Compound & Space group & Case & Functional & Remark & Result \\
\hline
monoclinic Co₂Er₃Ge₄ & C2/m & - & r²SCAN & - & E_f -0.73 eV atom⁻¹ \\
tetragonal B₂CaRu₂ & I4/mmm & ISPIN = 1 & r²SCAN & - & ρ 5.65 g cm⁻³; atomisation energy per atom 5.82 eV atom⁻¹; density of states at the Fermi level 0.358 per eV per atom \\
orthorhombic La₃SiSn & Cmcm & - & r2SCAN+rVV10 & - & ρ 6.39 g cm⁻³; energy above the lowest-energy combination of other phases 70 meV/atom; atomisation energy per atom 4.94 eV atom⁻¹; density of states at the Fermi level 0.43 per eV per atom \\
MgVO3 & Pnma & - & DFT (HSE06) & - & Eg (HSE06 starting point for G₀W₀) 2.03 eV \\
RbEr2Cu3Se5 & Cmcm & - & r2SCAN+rVV10 & - & E_f -1.32 eV atom⁻¹ \\
tetragonal Al₄Li₃Rh (102) & I4/mmm & - & r²SCAN & - & vacuum work function 3.50 eV \\
tetragonal CdMgP₄Si₂ & I4̄ & - & the RPA on the bulk modulus (on r2SCAN's orbitals) & - & B_RPA 84 GPa \\
Cd2TiO4 & Fd-3m & - & the RPA on formation and cohesion (on r2SCAN's orbitals) & - & E_coh (RPA) 4.41 eV atom⁻¹ \\
monoclinic CrF₆Li₂ & P2₁/c & - & derived from the RPA on the spins' coupling (on r2SCAN+U's orbitals) & too small to rank the orders & ΔE_RPA = E(FM) − E(lowest antiparallel order) 0.0 meV per magnetic atom \\
triclinic O₁₂YZr₅ & P1 & - & r²SCAN & - & E_f -3.58 eV atom⁻¹ \\
Sr3Ni7N4 & Immm & j: 0.0, double counting: fixed, bands: pbesol, kelvin: 600 & PBEsol+DMFT at 600 K with J = 0 eV and a fixed double counting, paramagnetic & - & DMFT spectral gap in the paramagnetic state 0.0 eV; correlation-induced mass enhancement calculated with DMFT 1.81; DMFT electronic specific heat coefficient per formula unit 70.0 mJ/(mol K²); largest dynamically screened local magnetic moment along a single axis in the paramagnetic phase (DMFT) 0.26 μ_B; maximum instantaneous local moment along a single axis (DMFT) 1.05 μ_B \\
monoclinic NaNiO₂ & - & - & r2SCAN+DMFT at 600 K & - & fraction of states at the poorer edge of the gap from a single magnetic species in dynamical mean-field theory 54 % \\
monoclinic Al₃N₄Y & Cm & - & r²SCAN & - & atomic volume 12.2 Å^3/atom \\
tetragonal LiMn₄N₄ & I4/m & u: 6.8, j: 0.95, double counting: following, bands: pbesol, kelvin: 600 & PBEsol+DMFT at 600 K with U = 6.8 eV and J = 0.95 eV & - & magnetic-ion character at the poorer band edge in DMFT, set to 0 if gapless or if a wide band determines the gap 0.00 % \\
orthorhombic C₂K₂O₄ & Pbam & - & r²SCAN & - & net magnetic moment μ 0.00 μ_B/atom \\
orthorhombic Ba₅P₄ & Cmce & - & r²SCAN & - & shear modulus μ 19 GPa; Young modulus 50 GPa \\
orthorhombic AsGaSe & Pnma & - & r2SCAN+rVV10 & - & ρ 5.02 g cm⁻³; energy above the lowest-energy combination of other phases 35 meV/atom; atomisation energy per atom 3.38 eV atom⁻¹ \\
NaAgAl2Se4 & I-4 & - & derived from G0W0 from HSE06 & - & Eg(G0W0) − Eg(HSE06) 0.72 eV \\
monoclinic Co₂Ni₃Se₈ & C2/m & - & r²SCAN & - & atomic volume 17.7 Å^3/atom \\
tetragonal Al₂Pt₅Y & I4/mmm & - & r²SCAN & - & shear modulus μ 74 GPa; Young modulus 196.9 GPa \\
tetragonal AgAs₂BaLi & I4̄m2 & - & HSE06 with spin-orbit coupling & - & HSE06 band gap reduction due to spin-orbit coupling 0.00 eV \\
SrMg2P2 & P-3m1 & (10-11) surface & r²SCAN & - & E_vac − E_VBM 3.93 eV \\
tetragonal BeCu₂GeS₄ & I4̄ & - & HSE06 & - & computed direct gap Eg^dir 2.33 eV; computed band gap with SOC 2.20 eV \\
cubic S₃Yb₂ & Ia3̄ & - & r²SCAN & the magnetic order is undecided & maximum local magnetic moment 0.74 μ_B; saturation magnetic polarisation Js 0.09 T; energy of the lowest non-ferromagnetic order relative to the ferromagnetic state -9 meV per magnetic atom \\
SrIr2GaSi & P4/nmm & (001) surface & r²SCAN & - & surface formation energy 1.35 J m⁻² \\
TiCoBi & F-43m & (110) surface, no spin & r²SCAN & - & E_vac − E_VBM 4.30 eV \\
orthorhombic BaCsPS₄ & Pnma & - & r²SCAN & - & computed band gap Eg 2.76 eV \\
rhombohedral N₄TiZr₃ & R3̄m & - & derived from r2SCAN and from the RPA on formation and cohesion (on r2SCAN's orbitals) & - & discrepancy in energy of formation between the random-phase approximation and the exchange-correlation functional 0.102 eV atom⁻¹ \\
orthorhombic Al₂Co₃Ge₂ (101) & Immm & - & r²SCAN & - & surface formation energy 1.52 J m⁻² \\
hexagonal InMgY & P6̄2m & - & r2SCAN+rVV10 & - & net magnetic moment μ 0.00 μ_B/atom \\
tetragonal Al₂GeS & I4̄2d & - & HSE06 & - & computed direct gap Eg^dir 2.13 eV; computed band gap with SOC 1.76 eV \\
Ag2TeS3 & Cc & - & r²SCAN & - & reaction energy for loss of solid sulfur 0.08 eV per S atom; mass of sulfur liberated in step 1 relative to initial sample mass 21.9 % \\